hexagonal V3ZnN2 [No. 194] was studied in PET-MAD-S 1.6 (machine-learned potential), where its elastic tensor component C44 equals 111.7 GPa, its Poisson's ratio ν_H in the Hill approximation equals 0.258, its polycrystalline longitudinal elastic wave velocity v_l equals 6.947 km s⁻¹, its transverse elastic wave velocity in the polycrystal equals 3.970 km s⁻¹ and its elastic-constant Debye temperature T_D equals 598.1 K.